Simulation summary

| formula | space group | theory | calculated electronic band gap [eV] |
|---|---|---|---|
| monoclinic Fe3 Ga5 O12 | P2_1 | HSE | 4.1 |
| cubic Fe1 K4 Te3 | P2_13 | r²SCAN | 1.8 |
| rhombohedral rubidium niobate | R-3c | HSE | 5.4 |
| Co3B2 | C2/m | r²SCAN | 0.0 |
| Sr3Y2P4 | C2/m | r²SCAN | 0.0 |
| triclinic Ge3 Mo1 O9 | P1 | HSE | 4.4 |
| CHBNF3 | Pnma | HSE06+D3 | 9.2 |
| orthorhombic ordered Ba0.5Sr1.5Si | Pmn2_1 | HSE | 0.6 |
| triclinic B28 C3 | P1 | HSE | 2.8 |
| trigonal N4 Sc2 Zn3 | P-3m1 | r²SCAN | 1.8 |
| Mg3IrO6 | Ia-3 | HSE | 1.9 |
| GeSb2S7 | P1 | r2SCAN+rVV10 | 0.4 |
| orthorhombic Al1 Cd1 F7 Sr1 | Pnma | r²SCAN | 5.7 |
| MnAlB3O7 | C2/m | r2SCAN+U | 3.6 |
| tetragonal O4 Ru1 Zr1 | I4_1md | r²SCAN | 0.1 |
| SrGeO2 | Pnma | r²SCAN | 1.2 |
| orthorhombic Mn1 O2 Sr1 | Cmc2_1 | HSE | 2.8 |
| monoclinic As1 Ca2 Mn1 O6 | Cc | HSE | 2.5 |
| orthorhombic Fe1 Hf1 Si3 | Amm2 | r²SCAN | 0.0 |
| cubic Cu3 Mg2 Na1 O12 Ru2 | Pn-3 | r2SCANh | 1.0 |
| rhombohedral Ca3 Na1 O6 Ru1 | R-3c | r²SCAN | 1.5 |
| Cu2MnWTe5 | P3 | HSE | 0.0 |
| trigonal C3HBN | P-3m1 | HSE | 0.0 |
| RbK5Si6B18 | P-3m1 | r²SCAN | 2.5 |
| orthorhombic vanadium ferrite | Imma | r2SCAN+U | 0.8 |
| orthorhombic Al2 N3 Zr1 | Cmc2_1 | r²SCAN | 0.0 |
| monoclinic Al1 Fe4 Ge1 O8 | Cm | r²SCAN | 0.3 |